Formula & Symmetry & System & Functional & Closest separation of the Ni atom pair [Å] \\
\hline
NiPt7 & Fmmm & close pair & r2SCAN meta-GGA & 2.747 \\